Ir2CoPt (space group P4mm), Rh substituting for Co, 1 in 8 / r2SCAN / density of electronic states g(E) within roughly 0.4 eV on either side of the Fermi level 1.000 states/eV per atom / spin polarization around the Fermi energy -13.41 % / total spin moment per cell 12.67 μ_B / highest spin magnetic moment among all atomic sites 1.973 μ_B